Calculated properties

Calculations on the recoil ejection of O from the surface of chlorinated rutile TiO2(110), with 2.6 terminal Cl and 2.6 bridging Cl per nm² (O atom 1.26 Å below the topmost atom, with 2 O-Ti bonds to the surface, 8.582 eV recoil along the outward surface normal, 1.15 nm² cell, 0 K, single trajectory) with r²SCAN molecular dynamics yield an instantaneous Ek of O in the surface-normal direction at 5.53 fs of 6.39 eV, an instantaneous Ek of O in the surface-normal direction at 12.59 fs of 3.35 eV, an instantaneous Ek of O in the surface-normal direction at 22.21 fs of 1.80 eV, an instantaneous Ek of O in the surface-normal direction at 33.07 fs of 0.99 eV and an instantaneous Ek of O in the surface-normal direction at 50.27 fs of 0.55 eV. With PBEsol on HSE06 geometries, we obtain for a H–Si defect pair (H_i–Si_Ga) in GaP (gallium phosphide) (charge +1, spin 1/2, about C3v symmetry, nucleus: P with 1 H at 1.62 Å and 3 Ga at 2.34 Å, with the most spin) (remark: this charge is never the stable one) a spin-up minus spin-down electron count in the atom's Voronoi cell of 0.314 electrons.